First-principles data

## (001)-oriented Sr2PdIn2 surface (C2/m), 11.0 Å slab
DFT (LDA) results
remark: doubtful
DOS near EF (about ±0.2 eV): 0.716 states/eV per atom

## (100)-oriented MgPt2Al surface (I4/mmm), 10.2 Å slab
HSE03+SOC results
DOS near EF (about ±0.2 eV): 0.348 states/eV per atom

## (110)-oriented In4HgSe3 surface (Pmn21), 12.0 Å slab
DFT (LDA) results
ionisation energy: 4.46 eV

## Zr3S2Se3Te, two-dimensional crystal
hybrid DFT (HSE06) results
theoretical widest DOS gap near the Fermi level EF: 0.673 eV
theoretical E_LUMO − E_HOMO: 0.673 eV

## orthorhombic LaTaO4
mBJ results
theoretical widest DOS gap near the Fermi level EF: 4.388 eV
theoretical E_LUMO − E_HOMO: 4.388 eV

## K2NiF4-type Ca2SiO4 (I4/mmm), Si-site Se, 1 in every 5 substituted
PET-OMat-S (machine-learned potential) results
substitution energy: 7.75 eV

## Ti4Al3 (Cmmm), Al-site Si, 1 in every 12 substituted
PET-OMAD-S (machine-learned potential) results
substitution energy: -0.77 eV

## RuPd7 (Fm-3m), Ru-site Mo, 1 in every 4 substituted
hybrid DFT (HSE06) results
spin polarization near the Fermi level: -69.20 %

## (110)-oriented Co2PdNi2 surface (I4/mmm), 3.6 Å slab
hybrid DFT (HSE06) results
theoretical VBM–CBM gap: 0.00 eV

## La2Pt2Ge3 (P21/m), As substituting for Ge (3-fold site), 1 in 12
SOGGA results
DOS near EF (about ±0.4 eV): 0.415 states/eV per atom

## La6OsI10 (P-1), neutral Os-on-I antisite defect (site 4 of 5), 34 atoms/cell
hybrid DFT (HSE06) results
theoretical widest DOS gap near the Fermi level EF: 0.648 eV
theoretical E_LUMO − E_HOMO: 0.648 eV
total spin moment ms of the cell: 1 μ_B
max. atomic spin moment ms: 0.074 μ_B

## Au3Ag2In3 (C2/m)
DFT (LDA) results
DOS near EF (about ±0.4 eV): 0.310 states/eV per atom

## Ca2Ni2Ge (C2/c), (100) surface, 8.9 Å film
hybrid DFT (HSE06) results
theoretical VBM–CBM gap: 0.00 eV

## TaMoSe4, Se-site Sb (next to 3 Ta) in a sheet, 1 in every 24 substituted
DFT (r2SCAN) results
theoretical widest DOS gap near the Fermi level EF: 0.851 eV
theoretical E_LUMO − E_HOMO: 0.000 eV

## ordered In0.25Al0.75As0.5Sb0.5 (Cmm2), As-site Si, 25% Si substitution
hybrid DFT (HSE06) results
theoretical widest DOS gap near the Fermi level EF: 0.935 eV
theoretical E_LUMO − E_HOMO: 0.000 eV

## (010)-oriented Na2TiNi2S4 surface (C2/m), 5.2 Å slab
DFT (r2SCAN) results
max. atomic spin moment ms: 0.991 μ_B

## TlHgInCl6 (P312)
DFT (r2SCAN) results
a: 6.787 Å
crystal density: 4.391 g/cm3
average nearest-neighbor distance: 2.629 Å
average distance from Cl to its 2 nearest neighbors: 2.614 Å

## SrBi2S4 (R-3m), Bi-site Sn, 1 in every 8 substituted
rVV10 results
total spin moment ms of the cell: 1 μ_B
max. atomic spin moment ms: 0.177 μ_B

## NbAlC (P4/nmm), (110) surface, 8.9 Å film
DFT-PBEsol results
theoretical VBM–CBM gap: 0.00 eV

## Rb2TiBrCl5 (I4mm)
PET-OMat-S+D3(BJ) (machine-learned potential) results
atomic volume: 28.2 A^3/atom

## PdAg4Zn5 (P4/mmm)
DFT (r2SCAN) results
formation energy per atom: -0.14 eV/atom

## KNbO3 (Amm2), Ru substituting for Nb, 1 in 8
DFT (r2SCAN) results
remark: doubtful
max. atomic spin moment ms: 1.554 μ_B

## (110)-oriented K3Sb2 surface (C2/c), 19.3 Å slab
hybrid DFT (HSE06) results
theoretical VBM–CBM gap: 0.00 eV

## Hg3Zn12S3As2Se10 (Cm), closely spaced dopants
PBEsol+D3(BJ) results
remark: doubtful: it includes the strain energy of another functional's geometry
defect pairing energy (negative when pairing is favourable): -0.201 eV

## ordered In0.75Al0.25P0.5Sb0.5 (Pm), In-site Cd (site 3 of 3), 1 in every 12 substituted
hybrid DFT (HSE06) results
remark: doubtful: it includes the strain energy of another functional's geometry
substitution energy: 0.56 eV

## MoMnCo2 (P4/mmm), neutral H in an interstitial position, 32 atoms/cell
r2SCAN+rVV10 results
remark: doubtful
DOS near EF (about ±0.4 eV): 0.675 states/eV per atom
spin polarization near the Fermi level: 5.12 %
total spin moment ms of the cell: 1.096 μ_B
max. atomic spin moment ms: 3.232 μ_B

## (110)-oriented CaY2Ru surface (P4/mmm), 7.2 Å slab
PET-MAD-S 1.6 (machine-learned potential) results
E_surf: 0.91 J/m²

## In4AlGaF12 (C2/m)
DFT-PBEsol results
formation energy per atom: -2.48 eV/atom

## Ti3Pt (Pm-3n), Pt-site vanadium, 1 in every 8 substituted
HISS results
DOS near EF (about ±0.4 eV): 0.849 states/eV per atom

## (0001)-oriented Ir3Al4 surface (R-3m), 6.7 Å slab
DFT (LDA) results
DOS near EF (about ±0.2 eV): 0.410 states/eV per atom

## NiCl2 (P63mc)
rVV10 results
electron band mass: 1.24 m₀

## ordered Mo0.75W0.25S2 (Imm2)
r2SCAN+D3(BJ) results
theoretical VBM–CBM gap: 1.01 eV